At the DFT-r2SCAN level, TiNbGa (P63/mmc, no. 194) shows a magnetization M of 0.00 μB per atom.

At the r²SCANh, of the electrons alone, at long wavelengths level, Zn2Sn2AsP3 (C2, no. 5) shows a birefringence of 0.031 and a n of 3.195.

At the Boltzmann equation in r²SCAN level, VO2(B) (C2/m, no. 12) shows a ratio of coherence conductivity κc to total lattice thermal conductivity κL at 300 K (BTE with the r2SCAN functional) of 6.12 % and a mean relative phonon linewidth at 300 K (BTE, r2SCAN) of 2.19 %.

At the ensemble Monte Carlo (on r²SCAN's valleys corrected by HSE06) level, Ga3AlP4 (P-43m, no. 215) shows a drop in electron drift velocity from its peak to its value at twice the peak field at 600 K of 14 %, a peak electron drift velocity at 600 K of 0.644 10⁷ cm/s, an applied field at 600 K needed to bring electrons to 90% of their highest drift velocity of 120 kV/cm, an electron drift mobility in the field direction from Monte Carlo simulation at 600 K of 76 cm2/V·s, an average carrier energy for electrons at 600 K under a 100 kV/cm applied field of 0.138 eV and an electron ⟨v⟩ over the first 50 nm travelled at F = 100 kV/cm and T = 600 K of 0.54 10⁷ cm/s.

According to r²SCAN+rVV10, Cs2AgSbBr6 double perovskite(210) (Fm-3m, no. 225) (remark: perhaps lowered by a distortion) has a specific surface energy of 0.29 J m-2.

According to DFT-r2SCAN, ScAg2In4 (P4/mmm, no. 123) has a cell volume per atom of 22.1 Å³/atom.

At the Boltzmann equation in r²SCAN+rVV10 level, Sn3O4 (P21/c, no. 14) shows a mean relative phonon linewidth at 300 K (BTE, r2SCAN) of 1.17 %.

At the DFT-r2SCAN level, MoPd7(114) (I4/mmm, no. 139) shows a specific surface energy of 1.65 J m-2.

At the DFT-HSE06 level, AgZn3GaS5 (P1, no. 1) shows a κL along a at 300 K (HSE06, BTE) of 5.99 W m⁻¹ K⁻¹, a lattice thermal conductivity along the b axis at 300 K from the Boltzmann transport equation with HSE06 of 4.60 W m⁻¹ K⁻¹, a κL,c (300 K, BTE, HSE06) of 4.86 W m⁻¹ K⁻¹, a cutoff MFP giving half of the total lattice thermal conductivity at 300 K by the BTE with the HSE06 hybrid functional of 225.3 nm, an orientation-averaged phonon thermal conductivity at 300 K excluding phonon-isotope scattering (BTE with the HSE06 hybrid functional) of 5.20 W m⁻¹ K⁻¹ and a relative weight of the four-phonon channel in the scattering of phonons that carry heat, from HSE06-based Boltzmann transport at 300 K of 16.4 %.

At the r²SCAN+rVV10 level, cubic Na3SbSe4 shows a computed band gap of 1.37 eV.

According to r²SCAN, with independent particles, YNi2Ge2 (I4/mmm, no. 139) has a film k at 248 nm of 1.95 and a real part of the film's complex refractive index at 248 nm of 2.38.

According to DFT-r2SCAN, Sr3Al2Si2 (Immm, no. 71) has a bulk modulus K of 46 GPa.

At the HSE06+D3 level, AgVOF4 (P21/c, no. 14) shows an enthalpy of formation of -2.27 eV per atom.

According to DD-RSH-CAM with spin-orbit coupling, HfTiO4 (P21212, no. 18) has a computed minimum direct energy gap less the fundamental gap with the dielectric-dependent range-separated hybrid DD-RSH-CAM of 0.00 eV.

At the time-dependent r²SCAN level, Ca2CoIrO6 (P21/c, no. 14) shows a position of the main maximum of −Im(1/ε) in TD-DFT of 36.0 eV.

At the r²SCAN+rVV10 level, the (100) surface of Ag2HgGeSe2S2 (C2) shows a specific surface energy of 0.38 J m-2.